DFT results

ZrSSe (#31) by rVV10 → hole effective mass (harmonic mean over directions) 0.423 m₀
NpSb (neptunium monoantimonide) (#225), (0 0 1) facet, t_film = 9.2 Å by PBEsol+D3(BJ)-ATM → average DOS within approximately ±0.2 eV of the Fermi level 4.414 states/eV per atom, spin polarization near the Fermi level 97.22 %, largest local spin magnetic moment μ_spin 3.675 μ_B